* MgFeRhPt (F-43m), (110) surface, 4.3 Å film: r2SCAN WF 4.31 eV
* Y3Ru2Au (#123): SevenNet-l3i5 (machine-learned potential) G_VRH 28.39 GPa, VRH-averaged elastic modulus E 78.23 GPa, elastic stiffness c11 152.8 GPa, elastic stiffness c12 87.75 GPa, elastic stiffness c13 85.09 GPa, elastic stiffness c33 138.0 GPa
* ordered PbSnSeS0.5Te0.5 (#38): rVV10 (remark: doubtful) average electron effective mass 0.31 m0
* Nb4AgAu11 (#8), well-separated dopants: r2SCAN DOS within ~0.4 eV of E_F 0.521 states/eV per atom, binding energy E_b of the defect pair (negative for attraction) -0.421 eV
* CaAu2Al(100) slab (#62), 3.7 Å thick layer: LDA (remark: doubtful) DOS within ~0.2 eV of E_F 0.580 states/eV per atom
* TiCo8 (#139), neutral Ti_Co (next to 10 Co and 2 Ti), 27-site supercell: PBEsol DOS within ~0.4 eV of E_F 1.117 states/eV per atom, spin polarization near the Fermi level -47.06 %, net μ_spin per cell 27.21 μB, maximum site-projected spin moment 1.478 μB
* Ta4Ga2N (#55), neutral Vac_Ta (15-fold site), 28-site supercell: PBEsol DOS within ~0.4 eV of E_F 0.450 states/eV per atom
* Ca2MgO3(001) slab (#71), 19.5 Å thick layer: LDA (remark: doubtful: it includes the strain energy of another functional's geometry) surface energy 1.66 J/m2
* YLuSb2O8 (C2): mBJ directional harmonic mean hole mass ⟨1/m_h*⟩⁻¹ 3.640 m0
* Pt2Ag3 (#10), neutral C_i, 40-site supercell: r2SCAN+SOC DOS within ~0.4 eV of E_F 0.412 states/eV per atom
* AlB2N2P(100) slab (#119), 4.5 Å thick layer: r2SCAN WF 4.88 eV
* Cs2CdAsH(100) slab (#11), 7.2 Å thick layer: PBEsol VBM depth below vacuum 2.32 eV
* CaSnS2 (#129): HLE17 calculated E_g (direct) 1.330 eV
* PtTeSe4, neutral Vac_Se (next to 2 Pt and 1 Te) in a sheet, relative to the pure elements, supercell of 36 atoms: PBEsol formation energy 1.26 eV
* Ga6Al2N5As3 (#1), neutral Ga_As (site 2 of 3), 32-site supercell: r2SCAN+SOC DOS within ~0.4 eV of E_F 0.106 states/eV per atom
* PbO2 (lead dioxide) (#62), H_O (4-fold site), 1 out of 16: PBEsol substitution energy 1.74 eV
* KLi2SbSe4 (I-42m): r2SCAN E_form -0.97 eV per atom
* ZrIn6 (#225), neutral In_Zr, In-rich limit, 28-atom supercell: PBEsol formation energy 1.24 eV
* Ni4AuAgIn6 (#10), neutral Ag_Ni (site 3 of 4), relative to the pure elements, supercell of 36 atoms: r2SCAN formation energy 0.62 eV
* ordered Hg0.5Zn0.5S (#160), neutral Zn_Hg, 28-site supercell: GW (G0W0 from r2SCAN) calculated widest band gap in the vicinity of the Fermi level 1.184 eV, calculated highest occupied to lowest unoccupied eigenvalue gap 1.184 eV
* TiIrAl2(100) slab (#119), 5.8 Å thick layer: vdW-DF-cx WF 4.00 eV
* MgV2O5 (#63): PBEsol maximum site-projected spin moment 0.739 μB
* ordered CdGe0.5Si0.5P2 (#82), Bi_Cd (site 2 of 2), 1 out of 10: LDA substitution energy 2.25 eV
* Hf3N(11-20) slab (#182), 5.5 Å thick layer: HSE06 WF 3.38 eV